Calculated properties

| formula | symmetry | method | result |
|---|---|---|---|
| monoclinic C$_{2}$TeTm$_{2}$ | C2/c | r2SCAN+rVV10 | Λ at κ$_{cum}$/κ$_{L}$ = 0.5 (r2SCAN phonon BTE, 300 K) 11.4 nm; four-phonon scattering fraction for heat-carrying modes at 300 K from the Boltzmann transport equation with r2SCAN 11.3 %; relative increase in κ$_{ph}$ at T = 300 K with all elements monoisotopic (r²SCAN including dispersion forces) 1.05 % |
| monoclinic FeRh$_{2}$Se$_{4}$ | C2/m | r²SCAN | Λ at κ$_{cum}$/κ$_{L}$ = 0.5 (r2SCAN phonon BTE, 300 K) 12.9 nm; four-phonon scattering fraction for heat-carrying modes at 300 K from the Boltzmann transport equation with r2SCAN 9.7 % |
| rhombohedral Sc$_{2}$SiTe | R-3m | r2SCAN+rVV10 | Λ at κ$_{cum}$/κ$_{L}$ = 0.5 (r2SCAN phonon BTE, 300 K) 37.3 nm; four-phonon scattering fraction for heat-carrying modes at 300 K from the Boltzmann transport equation with r2SCAN 6.8 % |
| cubic InS$_{4}$Sc$_{2}$ | Fd-3m | r²SCAN | Λ at κ$_{cum}$/κ$_{L}$ = 0.5 (r2SCAN phonon BTE, 300 K) 33.4 nm; four-phonon scattering fraction for heat-carrying modes at 300 K from the Boltzmann transport equation with r2SCAN 4.4 % |
| Ga4Bi3As | I-42m | r2SCAN+rVV10 | Λ at κ$_{cum}$/κ$_{L}$ = 0.5 (r2SCAN phonon BTE, 300 K) 321.1 nm; four-phonon scattering fraction for heat-carrying modes at 300 K from the Boltzmann transport equation with r2SCAN 24.0 % |
| patronite S$_{4}$V | C2/c | r2SCAN+rVV10 | Λ at κ$_{cum}$/κ$_{L}$ = 0.5 (r2SCAN phonon BTE, 300 K) 36.9 nm; four-phonon scattering fraction for heat-carrying modes at 300 K from the Boltzmann transport equation with r2SCAN 11.0 % |
| BiSb2Te3 | P-3m1 | r2SCAN+rVV10 | Λ at κ$_{cum}$/κ$_{L}$ = 0.5 (r2SCAN phonon BTE, 300 K) 11.7 nm; four-phonon scattering fraction for heat-carrying modes at 300 K from the Boltzmann transport equation with r2SCAN 11.3 % |
| CuIn2AsTe2 | I-4m2 | r²SCAN | Λ at κ$_{cum}$/κ$_{L}$ = 0.5 (r2SCAN phonon BTE, 300 K) 115.0 nm; four-phonon scattering fraction for heat-carrying modes at 300 K from the Boltzmann transport equation with r2SCAN 16.6 % |
| tetragonal GeLa$_{2}$S | I4$_{1}$/amd | r²SCAN | Λ at κ$_{cum}$/κ$_{L}$ = 0.5 (r2SCAN phonon BTE, 300 K) 58.6 nm; four-phonon scattering fraction for heat-carrying modes at 300 K from the Boltzmann transport equation with r2SCAN 5.8 % |
| cubic In$_{7}$Ni$_{3}$ | Im-3m | r²SCAN | Λ at κ$_{cum}$/κ$_{L}$ = 0.5 (r2SCAN phonon BTE, 300 K) 31.1 nm; four-phonon scattering fraction for heat-carrying modes at 300 K from the Boltzmann transport equation with r2SCAN 9.5 % |
| rhombohedral Gd$_{3}$InO$_{6}$ | R-3 | r²SCAN | Λ at κ$_{cum}$/κ$_{L}$ = 0.5 (r2SCAN phonon BTE, 300 K) 116.0 nm; four-phonon scattering fraction for heat-carrying modes at 300 K from the Boltzmann transport equation with r2SCAN 2.8 % |
| monoclinic InSb$_{3}$Se$_{6}$ | P2$_{1}$/m | r2SCAN+rVV10 | Λ at κ$_{cum}$/κ$_{L}$ = 0.5 (r2SCAN phonon BTE, 300 K) 13.3 nm; κ$_{L}$ (avg., isotopically pure, 300 K, r2SCAN-BTE) 1.05 W/m·K; four-phonon scattering fraction for heat-carrying modes at 300 K from the Boltzmann transport equation with r2SCAN 9.3 %; lattice thermal conductivity along the most conductive direction at 300 K (BTE, r2SCAN) 1.99 W/m·K |
| tetragonal OSc$_{2}$Tl$_{2}$Y$_{2}$ | I4/mmm | r²SCAN | Λ at κ$_{cum}$/κ$_{L}$ = 0.5 (r2SCAN phonon BTE, 300 K) 65.2 nm; four-phonon scattering fraction for heat-carrying modes at 300 K from the Boltzmann transport equation with r2SCAN 8.3 % |
| tetragonal O$_{8}$Sr$_{3}$Ta$_{2}$ | I4$_{1}$/a | r²SCAN | Λ at κ$_{cum}$/κ$_{L}$ = 0.5 (r2SCAN phonon BTE, 300 K) 25.1 nm; four-phonon scattering fraction for heat-carrying modes at 300 K from the Boltzmann transport equation with r2SCAN 4.7 % |
| trigonal As$_{2}$BaMn$_{2}$ | P-3m1 | r²SCAN | Λ at κ$_{cum}$/κ$_{L}$ = 0.5 (r2SCAN phonon BTE, 300 K) 46.4 nm; four-phonon scattering fraction for heat-carrying modes at 300 K from the Boltzmann transport equation with r2SCAN 5.6 % |
| monoclinic Ba$_{6}$In$_{2}$O | P2$_{1}$/c | r²SCAN | Λ at κ$_{cum}$/κ$_{L}$ = 0.5 (r2SCAN phonon BTE, 300 K) 2.1 nm; four-phonon scattering fraction for heat-carrying modes at 300 K from the Boltzmann transport equation with r2SCAN 22.1 % |
| Th2C2Te | C2/c | r²SCAN | Λ at κ$_{cum}$/κ$_{L}$ = 0.5 (r2SCAN phonon BTE, 300 K) 29.6 nm; four-phonon scattering fraction for heat-carrying modes at 300 K from the Boltzmann transport equation with r2SCAN 9.0 % |
| Zr3AuS | Cmcm | r2SCAN+rVV10 | Λ at κ$_{cum}$/κ$_{L}$ = 0.5 (r2SCAN phonon BTE, 300 K) 15.9 nm; four-phonon scattering fraction for heat-carrying modes at 300 K from the Boltzmann transport equation with r2SCAN 6.8 % |
| orthorhombic Ca$_{2}$N$_{4}$SrW | Pbca | r²SCAN | Λ at κ$_{cum}$/κ$_{L}$ = 0.5 (r2SCAN phonon BTE, 300 K) 38.1 nm; four-phonon scattering fraction for heat-carrying modes at 300 K from the Boltzmann transport equation with r2SCAN 8.1 % |
| orthorhombic Be$_{2}$S$_{3}$Zn | Fdd2 | r²SCAN | Λ at κ$_{cum}$/κ$_{L}$ = 0.5 (r2SCAN phonon BTE, 300 K) 346.4 nm; κ$_{L}$ (avg., isotopically pure, 300 K, r2SCAN-BTE) 20.51 W/m·K; four-phonon scattering fraction for heat-carrying modes at 300 K from the Boltzmann transport equation with r2SCAN 5.0 % |
| Pb2Bi2Te4Se | P-3m1 | r2SCAN+rVV10 | Λ at κ$_{cum}$/κ$_{L}$ = 0.5 (r2SCAN phonon BTE, 300 K) 18.4 nm; κ$_{L}$ (avg., isotopically pure, 300 K, r2SCAN-BTE) 0.97 W/m·K; four-phonon scattering fraction for heat-carrying modes at 300 K from the Boltzmann transport equation with r2SCAN 10.0 %; lattice thermal conductivity along the most conductive direction at 300 K (BTE, r2SCAN) 1.17 W/m·K |
| cubic ordered Hg$_{0.75}$Cd$_{0.25}$Te | P-43m | r2SCAN+rVV10 | Λ at κ$_{cum}$/κ$_{L}$ = 0.5 (r2SCAN phonon BTE, 300 K) 6.1 nm; four-phonon scattering fraction for heat-carrying modes at 300 K from the Boltzmann transport equation with r2SCAN 51.2 % |
| tetragonal Cu$_{3}$GaS$_{4}$ | I-42m | r²SCAN | Λ at κ$_{cum}$/κ$_{L}$ = 0.5 (r2SCAN phonon BTE, 300 K) 241.8 nm; four-phonon scattering fraction for heat-carrying modes at 300 K from the Boltzmann transport equation with r2SCAN 19.0 % |
| monoclinic CuHgInTe$_{3}$ | Cm | r²SCAN | Λ at κ$_{cum}$/κ$_{L}$ = 0.5 (r2SCAN phonon BTE, 300 K) 79.3 nm; four-phonon scattering fraction for heat-carrying modes at 300 K from the Boltzmann transport equation with r2SCAN 24.0 % |
| rhombohedral CdInSSb | R3m | r2SCAN+rVV10 | Λ at κ$_{cum}$/κ$_{L}$ = 0.5 (r2SCAN phonon BTE, 300 K) 123.8 nm; four-phonon scattering fraction for heat-carrying modes at 300 K from the Boltzmann transport equation with r2SCAN 27.2 % |
| orthorhombic CuS$_{3}$Y$_{4}$ | Cmmm | r²SCAN | Λ at κ$_{cum}$/κ$_{L}$ = 0.5 (r2SCAN phonon BTE, 300 K) 75.9 nm; four-phonon scattering fraction for heat-carrying modes at 300 K from the Boltzmann transport equation with r2SCAN 6.4 %; r2SCAN isotope effect P = (κ$_{pure}$ − κ$_{nat}$)/κ$_{nat}$ on the lattice thermal conductivity at 300 K 0.64 % |
| tetragonal GdO$_{4}$V | I4$_{1}$/amd | r²SCAN | Λ at κ$_{cum}$/κ$_{L}$ = 0.5 (r2SCAN phonon BTE, 300 K) 38.3 nm; four-phonon scattering fraction for heat-carrying modes at 300 K from the Boltzmann transport equation with r2SCAN 6.0 %; r2SCAN isotope effect P = (κ$_{pure}$ − κ$_{nat}$)/κ$_{nat}$ on the lattice thermal conductivity at 300 K 0.43 % |
| rhombohedral EuI$_{6}$Pb$_{2}$ | R-3m | r2SCAN+rVV10 | Λ at κ$_{cum}$/κ$_{L}$ = 0.5 (r2SCAN phonon BTE, 300 K) 11.7 nm; four-phonon scattering fraction for heat-carrying modes at 300 K from the Boltzmann transport equation with r2SCAN 20.3 % |
| trigonal S$_{4}$Te$_{2}$Zr$_{3}$ | P3m1 | r2SCAN+rVV10 | Λ at κ$_{cum}$/κ$_{L}$ = 0.5 (r2SCAN phonon BTE, 300 K) 38.8 nm; four-phonon scattering fraction for heat-carrying modes at 300 K from the Boltzmann transport equation with r2SCAN 5.9 % |
| trigonal BrPrRh | P-3m1 | r2SCAN+rVV10 | Λ at κ$_{cum}$/κ$_{L}$ = 0.5 (r2SCAN phonon BTE, 300 K) 21.2 nm; four-phonon scattering fraction for heat-carrying modes at 300 K from the Boltzmann transport equation with r2SCAN 8.0 % |
| tetragonal Mn$_{2}$O$_{6}$Te | P4$_{2}$/mnm | r²SCAN | Λ at κ$_{cum}$/κ$_{L}$ = 0.5 (r2SCAN phonon BTE, 300 K) 30.2 nm; four-phonon scattering fraction for heat-carrying modes at 300 K from the Boltzmann transport equation with r2SCAN 2.0 % |
| monoclinic HfSSe$_{2}$ | P2$_{1}$/m | r2SCAN+rVV10 | Λ at κ$_{cum}$/κ$_{L}$ = 0.5 (r2SCAN phonon BTE, 300 K) 5.5 nm; κ$_{L}$ (avg., isotopically pure, 300 K, r2SCAN-BTE) 2.05 W/m·K; four-phonon scattering fraction for heat-carrying modes at 300 K from the Boltzmann transport equation with r2SCAN 23.0 %; lattice thermal conductivity along the most conductive direction at 300 K (BTE, r2SCAN) 3.65 W/m·K |